DFT results

| crystal | symmetry | theory | remark | result |
|---|---|---|---|---|
| SrRhSi3 | I4mm | r²SCAN+SOC | - | formation energy per atom -0.62 eV per atom |
| LuAgSe2 | P2/m, monoclinic | DFT-LDA | - | average electron effective mass 0.14 m_0 |
| Hf2CrN | R-3m, rhombohedral | DFT-LDA | doubtful: it includes the strain energy of another functional's geometry | formation energy per atom -0.65 eV per atom |
| ScZr4Cd | Cmmm | DFT (PBEsol) | - | volume 21.8 Å3/atom |
| Ba4Zn2AsP3 | Cm, monoclinic | DFT (PBEsol) | doubtful | static dielectric constant ε0 23.7 |
| HgSnAsSb | I2_12_12_1, orthorhombic | PET-OMAD-S (machine-learned potential) | - | isotropic shear modulus μ (Hill approximation) 18.01 GPa; Young's modulus E in the Hill approximation 47.86 GPa; isotropic Poisson ratio (VRH) 0.329; longitudinal sound speed in the polycrystalline material 3.199 km s⁻¹; S-wave velocity of the polycrystalline material 1.617 km s⁻¹; Debye temperature (elastic) 171.6 K |
| Cr2Tl | I4/mmm, tetragonal | SCAN | doubtful: it includes the strain energy of another functional's geometry | formation energy per atom 0.58 eV per atom |
| Cs2ThI6 | P-3m1, trigonal | r²SCAN+D4 | - | formation energy per atom -1.87 eV per atom |
| InGa3P3As | R3m, rhombohedral | DFT (PBEsol) | - | calculated E_gap 0.31 eV |
| Ba2MgSeO6 | Fm-3m, cubic | GW (G0W0 from r²SCAN) | - | calculated Eg (direct) 3.371 eV |
| InAl3N3P | Amm2, orthorhombic | PET-OMat-S (machine-learned potential) | - | volume 14.0 Å3/atom |
| Mg2Hg2TeSe3 | Cm, monoclinic | DFT (PBEsol) | - | calculated E_gap 0.33 eV |